Simulation summary

## hydroxyl-covered monoclinic HfO₂(1̄11) with OH densities of 2.3 nm⁻² (terminal) and 2.3 nm⁻² (bridging), O atom (bonded to C) of intact adsorbed Co(CO)3(NO), coverage 0.76 per nm²
HSE06 ΔSCF on r2SCAN+rVV10 geometries results
remark: its lab check passed, but had no case like this; a bond of the surface opens
binding energy Eb of the oxygen 1s level with respect to the vacuum level of the surface without adsorbates (calibrated to one measured line): 538.55 eV
O 1s core-level shift with respect to the substrate line: 3.35 eV

## (101) surface of α-cristobalite SiO₂ with a single-silanol density of 4.9 nm⁻², surface O atom (bonded to H and Si, and to Al of the adsorbate; level with the adsorbate-free surface's top heavy atom) beside intact adsorbed Al(OEt)3, coverage 0.61 per nm²
PBEsol ΔSCF on r2SCAN+rVV10 geometries results
remark: its lab check passed, but had no case like this
binding energy Eb of the oxygen 1s level with respect to the vacuum level of the surface without adsorbates (calibrated to one measured line): 539.80 eV
O 1s core-level shift with respect to the substrate line: 1.85 eV

## clean monoclinic ZrO₂(1̄11) surface, surface O atom (bonded to H and 2 Zr; 0.1 Å above the adsorbate-free surface's top heavy atom) beside reacted EtCOOH (split into C3H5O2 (on Zr) and H (on O)), coverage 0.75 per nm²
HSE06 ΔSCF on r2SCAN+rVV10 geometries results
remark: its lab check passed, but had no case like this; other products may be lower
binding energy Eb of the oxygen 1s level with respect to the vacuum level of the surface without adsorbates (calibrated to one measured line): 536.91 eV
O 1s core-level shift with respect to the substrate line: 1.73 eV

## clean GaN(101̄0), O atom (bonded to C, and to Ga of the surface) of intact adsorbed acetylacetone (enol), coverage 1.01 per nm²
PBEsol ΔSCF on r2SCAN+rVV10 geometries results
remark: its lab check passed, but had no case like this; at best metastable, as a reacted form is lower
binding energy Eb of the oxygen 1s level with respect to the vacuum level of the surface without adsorbates (calibrated to one measured line): 536.81 eV

## hydroxylated wz-ZnO(0001) (5.6 μ-OH nm⁻²), surface O atom (bonded to H and Zn; accepting an H bond from N, accepting an H bond from O; 0.6 Å above the adsorbate-free surface's top heavy atom; one of 2 alike) beside intact adsorbed NH3, coverage 0.92 per nm²
r2SCAN ΔSCF on r2SCAN+rVV10 geometries results
remark: the slab has an unscreened polarization field; the slab's own field lowers the top's lines by roughly 0.2 eV against the substrate's; a bond of the surface opens
binding energy Eb of the oxygen 1s level with respect to the vacuum level of the surface without adsorbates (calibrated to one measured line): 533.89 eV
O 1s core-level shift with respect to the substrate line: 0.61 eV
O 1s XPS shift due to initial-state effects, measured from the substrate's own peak: -0.66 eV

## clean α-Al₂O₃(11̄02), surface O atom (bonded to H and 3 Al; donating an H bond to O; 0.1 Å above the adsorbate-free surface's top heavy atom) beside reacted acetylacetone (enol) (split into C5H7O2 (on Al) and H (on O)), coverage 0.82 per nm²
PBEsol ΔSCF on r2SCAN+rVV10 geometries results
remark: other products may be lower
binding energy Eb of the oxygen 1s level with respect to the vacuum level of the surface without adsorbates (calibrated to one measured line): 537.99 eV
O 1s core-level shift with respect to the substrate line: 1.86 eV